Computed values

We ran r2SCAN+SOC on Nb8Pb (I4/mmm, no. 139) and found that its DOS within ~0.2 eV of EF is 1.077 states/eV per atom.

We ran HSE06 on Mn4Co5 (I4/mmm, no. 139) ([100] axis strained uniaxially by +2.4%) and found that its DOS within ~0.2 eV of EF is 0.227 states/eV per atom, its spin polarization P close to the Fermi level is -8.11 % and its largest local magnetic moment (spin contribution) is 3.795 μB.

When Ti2BiAs (R-3m) is calculated with r2SCAN+rVV10, the calculated band gap is 0.00 eV.

When tetrataenite (FeNi) is calculated with LDA, the mL (most magnetic element) is 0.067 μB.

We ran vdW-DF on Ti2Pt3 (Cmcm) (remark: doubtful: it includes the strain energy of another functional's geometry) and found that its E_form is -0.93 eV/atom.

We ran MACE-MPA-0 (machine-learned potential) on NiCu8In5 (Amm2) and found that its E_form is 0.05 eV/atom.

When ZrNbMo2Cr4C4 (I4mm, no. 107) (under 5 GPa pressure) is calculated with PBEsol, the DOS within ~0.4 eV of EF is 0.609 states/eV per atom.

We ran r2SCAN on Hf3Ru4Zn (R-3m, no. 166) and found that its a-axis length is 4.502 angstrom, its c-axis lattice parameter is 21.79 angstrom, its ρ_calc is 13.09 g/cm³, its ⟨dNN⟩ is 2.672 angstrom, its d_min(Ru–first shell) is 2.640 angstrom and its maximum first-shell bond length around ruthenium is 3.184 angstrom.

We ran N12 on MgNi8 (I4/mmm, no. 139) (spin-unpolarized) (remark: doubtful: it includes the strain energy of another functional's geometry) and found that its total energy relative to the FM-initialised calculation is 15.84 meV per Ni atom.

When W2CoIrSi2 (R-3m, no. 166) is calculated with r2SCAN+rVV10, the DOS within ~0.2 eV of EF is 0.583 states/eV per atom.

We ran N12 on Ru3Ir2Ni2 (R-3m) (+2% biaxial strain in the (10-10) plane) and found that its DOS within ~0.2 eV of EF is 1.368 states/eV per atom.

We ran vdW-DF on Pd2AgCu3 (P4/mmm, no. 123) and found that its DOS within ~0.4 eV of EF is 0.286 states/eV per atom.